Computed values

## α-cristobalite SiO<sub>2</sub>(101) slab bearing 4.9 single silanols (≡Si-OH) per square nanometer of surface, band of the O-H stretch of weakly hydrogen-bonded OH bonded to Hf and Si (one mode per cell) at the reacting site after the step Ta-O-H* + HfCl4 → Ta-O-HfCl3* + HCl (earlier: TaCl5 binds at O-H and loses Cl as HCl, then H2O replaces the grafted group's Cl with OH, releasing HCl (four times)), supercell cross-section 1.6 nm²
rev-vdW-DF2 results
remark: not checked against measurements; the product may have lower forms
IR intensity per cell with the field normal to the surface: 79 km/mol